Task: estimate the r²SCAN result for HfNiS4Zr (Cm).
Answer: shortest distance from Hf to its first shell of neighbours 2.502 Å and longest distance from Hf to its first shell of neighbours 2.906 Å

Task: estimate the rev-vdW-DF2 result for Te2W (R3m) ((0001) in-plane biaxial strain of +3%, no out-of-plane cell relaxation).
Answer: energy relative to the unstrained cell 20.32 meV/atom and mean in-plane stress, positive in tension 4.219 GPa

Task: estimate the HSE06 result for CaPtSi2 (P6_3/mmc).
Answer: calculated band gap 0.00 eV

Task: estimate the DD-r2SCANH result for PtS4Se2Zr2 (P3m1).
Answer: calculated smallest direct gap 1.624 eV

Task: estimate the PBEsol result for Y4NO3 (Pm-3m).
Answer: energy of formation -2.73 eV per atom

Task: estimate the rVV10 result for AgHSe (Aem2) (biaxial ε∥ = +3%, (100) plane) (remark: without LO-TO splitting).
Answer: top optical phonon 2212 cm⁻¹

Q: What does PET-OMAD-S+D3(BJ) (machine-learned potential) give for LiPbRhZr (F-43m)?
A: The bulk modulus is 135 GPa.

Task: estimate the MACE-MPA-0 (machine-learned potential) result for AuLu2O2 (I4/mmm) (remark: doubtful: it relaxed to a cell whose proportions differ from the given one's by over 8%).
Answer: elastic constant C44 6.66 GPa, Poisson's ratio (Hill average) 0.347, longitudinal speed of sound in a polycrystal 3.021 km/s, transverse speed of sound in a polycrystal 1.460 km/s and elastic Debye temperature 188.3 K

Q: What does PBEsol give for HfTi2GeO8 (Cmm2)?
A: The lowest optical phonon at the zone centre (negative if imaginary) is -109.9 cm⁻¹, the mean electronic relative permittivity is 6.213 and the long-wavelength refractive index (mean over directions) is 2.493.

Q: What does HSE06 give for Cd3SSe4Zn2 (Imm2) (biaxial ε∥ = +1.5%, (001) plane)?
A: The lowest optical phonon at the zone centre (negative if imaginary) is 41.71 cm⁻¹.

Task: estimate the rVV10 result for PtS8SnZr2 (P3m1).
Answer: elastic constant C33 38.80 GPa, elastic constant C44 11.50 GPa and Poisson's ratio (Hill average) 0.248

Q: What does MS-PBEl give for Cs2NaAlH6 (Fm-3m)?
A: The volume is 16.7 Å³ per atom.